{"compound": "pentaniobium trisilicide", "space_group": "Fmmm, No. 69", "system": "substitutional Pt impurity at the Nb site (Pt_{Nb}) (11-fold site), substitution level 1/20", "method": "r²SCAN", "lattice constant a [Å]": 9.322, "lattice constant b [Å]": 9.312, "lattice constant c [Å]": 11.84, "mean distance from the doped site to its 11 nearest neighbours [Å]": 2.872, "change in volume per atom [%]": -0.305}
{"compound": "SnSb2Te4", "space_group": "R-3m, No. 166", "system": "substitutional P impurity at the Sn site (P_{Sn}), substitution level 1/4", "method": "r2SCAN+rVV10", "lattice constant a [Å]": 4.326, "lattice constant c [Å]": 41.88, "mean distance from the doped site to its 6 nearest neighbours [Å]": 3.080, "change in volume per atom [%]": -0.786}
{"compound": "K6InTe4Cl", "space_group": "P6_3mc, No. 186", "system": "substitutional I impurity at the Te site (I_{Te}) (4-fold site), substitution level 1/8", "method": "r²SCAN", "lattice constant a [Å]": 11.46, "lattice constant c [Å]": 8.217, "mean distance from the doped site to its nearest neighbour [Å]": 3.474, "change in volume per atom [%]": 3.035}
{"compound": "Sc4BiTe2Se", "space_group": "P2/m, No. 10", "system": "substitutional S impurity at the Se site (S_{Se}), substitution level 1/4", "method": "PBEsol", "lattice constant a [Å]": 7.029, "lattice constant b [Å]": 4.023, "lattice constant c [Å]": 7.053, "mean distance from the doped site to its 6 nearest neighbours [Å]": 2.535, "change in volume per atom [%]": -0.597}
{"compound": "magnesium iron aluminum oxide (MgFeAlO4)", "space_group": "Imma, No. 74", "system": "substitutional N impurity at the O site (N_{O}) (next to 2 Al, 1 Fe and 1 Mg), substitution level 1/16", "method": "r²SCAN", "lattice constant a [Å]": 5.783, "lattice constant b [Å]": 5.827, "lattice constant c [Å]": 8.220, "mean distance from the doped site to its 4 nearest neighbours [Å]": 2.017, "change in volume per atom [%]": 0.499}
{"compound": "SrIrZn2 intermetallic", "space_group": "R-3m, No. 166", "method": "r²SCAN", "lattice constant a [Å]": 4.324, "lattice constant c [Å]": 15.97, "density [g/cm³]": 7.907, "mean distance to the nearest neighbour [Å]": 2.691, "shortest distance between two atoms [Å]": 2.542}
{"compound": "WAl5", "space_group": "P6322", "system": "Sn substituting for Al (site 1 of 3), 1 in 30", "method": "r²SCAN", "lattice constant a [Å]": 4.900, "lattice constant c [Å]": 8.859, "mean distance from the doped site to its 12 nearest neighbours [Å]": 2.851, "change in volume per atom [%]": 1.601}
{"compound": "Pd2AuIn intermetallic", "space_group": "P4/mmm, No. 123", "system": "substitutional Cd impurity at the Au site (Cd_{Au}), substitution level 1/8", "method": "r²SCAN", "lattice constant a [Å]": 4.161, "lattice constant c [Å]": 3.851, "mean distance from the doped site to its 12 nearest neighbours [Å]": 2.879, "change in volume per atom [%]": 0.315}
{"compound": "ordered Ta0.9375Nb0.0625", "space_group": "Cmmm, No. 65", "method": "r²SCAN", "lattice constant a [Å]": 6.641, "lattice constant b [Å]": 9.312, "lattice constant c [Å]": 9.354}
{"compound": "Ga2S2Se", "space_group": "I4_1md, No. 109", "method": "HSE06", "lattice constant a [Å]": 6.915, "lattice constant c [Å]": 10.54, "density [g/cm³]": 3.722, "mean distance to the nearest neighbour [Å]": 2.304, "mean distance from Se to its 2 nearest neighbours [Å]": 2.350}
{"compound": "barium palladium copper antimonide (Ba2PdCu3Sb4)", "space_group": "C222, No. 21", "method": "r²SCAN", "lattice constant a [Å]": 6.656, "lattice constant b [Å]": 6.701, "lattice constant c [Å]": 10.70}
{"compound": "Sr5Pd2In intermetallic", "space_group": "Fmmm, No. 69", "method": "r²SCAN", "lattice constant a [Å]": 11.84, "lattice constant b [Å]": 11.84, "lattice constant c [Å]": 15.43}
{"compound": "SrPdF6", "space_group": "R-3m", "system": "O substituting for F, 1 in 24", "method": "PBEsol", "lattice constant a [Å]": 7.236, "lattice constant c [Å]": 6.895, "mean distance from the doped site to its nearest neighbour [Å]": 1.843, "change in volume per atom [%]": -0.092}
{"compound": "Al4Ir2CoNi intermetallic", "space_group": "C2/m, No. 12", "method": "r²SCAN", "lattice constant a [Å]": 7.451, "lattice constant b [Å]": 4.021, "lattice constant c [Å]": 7.438, "density [g/cm³]": 10.01, "mean distance to the nearest neighbour [Å]": 2.517, "mean distance from Al to its 8 nearest neighbours [Å]": 2.548}
{"compound": "SnGeSe2", "system": "sheet", "method": "PBEsol", "lattice constant a [Å]": 4.071, "lattice constant b [Å]": 8.330, "height between the outermost atoms [Å]": 2.782}
{"compound": "barium gold tin sulfide (BaAu2SnS4)", "space_group": "I222, No. 23", "system": "substitutional Cl impurity at the S site (Cl_{S}), substitution level 1/16", "method": "r²SCAN", "lattice constant a [Å]": 6.654, "lattice constant b [Å]": 7.923, "lattice constant c [Å]": 8.237, "mean distance from the doped site to its 2 nearest neighbours [Å]": 2.698, "change in volume per atom [%]": 1.277}
{"compound": "SrRh6GeAs3", "space_group": "P-6m2, No. 187", "system": "substitutional Sb impurity at the As site (Sb_{As}), substitution level 1/9", "method": "r²SCAN", "lattice constant a [Å]": 7.266, "lattice constant c [Å]": 3.851, "mean distance from the doped site to its 6 nearest neighbours [Å]": 2.623, "change in volume per atom [%]": 1.382}
{"compound": "famatinite-type In0.25Ga0.75P", "method": "r²SCAN", "lattice constant a [Å]": 5.565, "lattice constant c [Å]": 11.11}
{"compound": "potassium sodium strontium chloride (KNaSr2Cl6)", "space_group": "R3, No. 146", "method": "r²SCAN", "lattice constant a [Å]": 7.424, "lattice constant c [Å]": 19.59}
{"compound": "Ta4CrRh", "space_group": "P2/m", "method": "r²SCAN", "lattice constant a [Å]": 4.452, "lattice constant b [Å]": 4.452, "lattice constant c [Å]": 5.400, "density [g/cm³]": 14.97, "mean distance to the nearest neighbour [Å]": 2.722, "mean distance from Ta to its 8 nearest neighbours [Å]": 2.786}
{"compound": "Sb2Se2Te", "space_group": "R3m, No. 160", "system": "substitutional Mg impurity at the Sb site (Mg_{Sb}) (next to 3 Se and 3 Te), substitution level 1/14", "method": "rVV10", "lattice constant a [Å]": 4.190, "lattice constant c [Å]": 29.38, "mean distance from the doped site to its 6 nearest neighbours [Å]": 2.914, "change in volume per atom [%]": -0.938}
{"compound": "Ti3MoGa2 intermetallic", "space_group": "Cmmm, No. 65", "method": "r²SCAN", "lattice constant a [Å]": 4.293, "lattice constant b [Å]": 12.95, "lattice constant c [Å]": 3.371, "density [g/cm³]": 6.717, "mean distance to the nearest neighbour [Å]": 2.689, "shortest distance between two atoms [Å]": 2.648}
{"compound": "TiNb2Co4Ag intermetallic", "space_group": "C2/m, No. 12", "method": "PBEsol", "lattice constant a [Å]": 7.329, "lattice constant b [Å]": 4.230, "lattice constant c [Å]": 7.302, "density [g/cm³]": 8.987, "mean distance to the nearest neighbour [Å]": 2.479, "mean distance from Ti to its 8 nearest neighbours [Å]": 2.498}
{"compound": "cadmium mercury zinc telluride (CdHg2ZnTe4)", "space_group": "P-42m, No. 111", "system": "substitutional In impurity at the Zn site (In_{Zn}), substitution level 1/4", "method": "r²SCAN", "lattice constant a [Å]": 6.498, "lattice constant c [Å]": 6.503, "mean distance from the doped site to its 4 nearest neighbours [Å]": 2.856, "change in volume per atom [%]": 2.329}